Calculations on HCOOH* + F* → HCOO* + HF* on Mo(321) predosed to 10.8 F per nm² (1.11 nm² cell) with rev-vdW-DF2 (remark: this method missed its lab check on clean surfaces' barriers; it binds differently on the clean surface) yield a ΔETS relative to the clean surface (gas-phase reference for both) of 2.36 eV.
With r2SCAN+rVV10//rev-vdW-DF2, we obtain for CH₃CH(CH₃)OH(ads) → CH₃CH(CH₂)OH(ads) + H(ads) on Ru(0001) with 1.3 nm⁻² of preadsorbed 2,4-dimethylpentadienyl (1.59 nm² cell, dmpd: 2,4-dimethylpentadienyl) (remark: the same calculation in rev-vdW-DF2 missed its lab check on clean surfaces' barriers; the clean surface's cell may differ in width) a ΔETS relative to the clean surface (gas-phase reference for both) of 0.23 eV.